Calculated properties

At the rev-vdW-DF2 level, trigonal manganous bromide in P3̄m1 (constrained to the CoBr₂ lattice) shows a min. optical phonon freq. at Γ (imag. as negative) of 94.74 cm-1.
According to MACE-MPA-0 (machine-learned potential), orthorhombic Ge₃Si₅ in Cmm2 (uniaxial ε_[010] = +1.6%, ε⊥ = 0) has a min. optical phonon freq. at Γ (imag. as negative) of 107.1 cm-1.
At the PET-OMat-S (machine-learned potential) level, tetragonal Fe₂CoIn in P4/mmm shows a min. optical phonon freq. at Γ (imag. as negative) of 76.31 cm-1.
According to CHGNet 0.3.0 (machine-learned potential), an atomically thin sheet of Bi₂SeTe₂ has a min. optical phonon freq. at Γ (imag. as negative) of 10.73 cm-1.
According to PBE, rhombohedral Pb₂SSe in R3̄m ((0001) in-plane biaxial strain of +1%) has a min. optical phonon freq. at Γ (imag. as negative) of 42.76 cm-1.
At the PET-OMAD-S+D3(BJ) (machine-learned potential) level, tetragonal PbSnO₂ in P4/nmm ((001) in-plane biaxial strain of +1.6%) shows a min. optical phonon freq. at Γ (imag. as negative) of 42.34 cm-1.
At the PET-OMAD-S (machine-learned potential) level, orthorhombic In₃Ga₂Sb₃As₂ in Imm2 shows a min. optical phonon freq. at Γ (imag. as negative) of 36.22 cm-1.
At the PET-OMat-S (machine-learned potential) level, Cu3Mg2CdAs4 in P-42m shows a min. optical phonon freq. at Γ (imag. as negative) of -27.29 cm-1.